First-principles data

At the r2SCAN on HSE06 geometries level, a zinc–vacancy defect pair (Zn_Al–Vac_Al) in α-alumina (charge -2, spin 1, about C1 symmetry, nucleus: O with 3 Al at 1.87 to 1.93 Å, with the most spin) shows a quadrupole coupling eQVzz/h of ¹⁷O of -11.1 MHz and a net spin on the atom (in its Voronoi cell) of 0.690 electrons. According to r2SCAN on HSE06 geometries, Al on Ge's site next to N on O's site in rutile GeO2 [P42/mnm] (charge +1, spin 1/2, about C1 symmetry, nucleus: O with 2 Ge at 1.85 to 1.87 Å and 1 Al at 1.92 Å, 2.39 Å from the atom with the most spin) (remark: this charge is never the stable one) has a quadrupole coupling eQVzz/h of ¹⁷O of 5.97 MHz and a net spin on the atom (in its Voronoi cell) of 0.079 electrons. At the hybrid DFT (HSE06) level, a niobium–strontium defect pair (Nb_Hf–Sr_Hf) in baddeleyite-type hafnium oxide (charge -2, spin 1/2, about C1 symmetry, nucleus: O with 3 Hf at 2.06 to 2.31 Å and 1 Nb at 2.32 Å, 2.32 Å from the atom with the most spin) (remark: the sign means little, as η is near 1) shows a quadrupole coupling eQVzz/h of ¹⁷O of 1.14 MHz and a field-gradient asymmetry η of 0.95. According to DD-PBE0 on HSE06 geometries, an aluminum–yttrium defect pair (Al_Ti–Y_Ti) in anatase titanium dioxide [I4_1/amd, tetragonal] (charge -1, spin 1/2, about Cs symmetry, nucleus: O with 3 Ti at 1.92 to 2.00 Å, 2.69 Å from the atom with the most spin, mean of 2 alike) (remark: this charge is never the stable one; the sign means little, as η is near 1) has a quadrupole coupling eQVzz/h of ¹⁷O of -1.10 MHz. At the PBEsol on HSE06 geometries level, N on O's site next to Si on Zr's site in monoclinic ZrO2 [P21/c] (charge +2, spin 1/2, on the O site with 3 Zr at a mean 2.09 Å, about C1 symmetry, nucleus: O with 3 Zr at 2.05 to 2.15 Å, 2.69 Å from the atom with the most spin) (remark: the sign means little, as η is near 1) shows a quadrupole coupling eQVzz/h of ¹⁷O of 0.70 MHz. According to hybrid DFT (HSE06), a phosphorus–vacancy defect pair (P_Si–Vac_Hf) in hafnium silicate (HfSiO4) [I4_1/amd, tetragonal] (charge 0, spin 1/2, about C1 symmetry, nucleus: O with 1 Si at 1.63 Å and 2 Hf at 2.10 to 2.33 Å, 2.76 Å from the atom with the most spin) (remark: this charge is never the stable one; the sign means little, as η is near 1) has a quadrupole coupling eQVzz/h of ¹⁷O of 2.90 MHz and a field-gradient asymmetry η of 0.91. According to r2SCAN on HSE06 geometries, an aluminum–yttrium defect pair (Al_Hf–Y_Zr) in ordered Hf0.5Zr0.5O2 [Pc, monoclinic] (polar orthorhombic phase, Hf and Zr in alternate (001) planes, charge -1, spin 1/2, about C1 symmetry, nucleus: O with 1 Al at 1.98 Å, 1 Hf at 2.05 Å and 1 Zr at 2.21 Å, 2.47 Å from the atom with the most spin) (remark: this charge is never the stable one) has a quadrupole coupling eQVzz/h of ¹⁷O of -1.60 MHz and a net spin on the atom (in its Voronoi cell) of 0.137 electrons.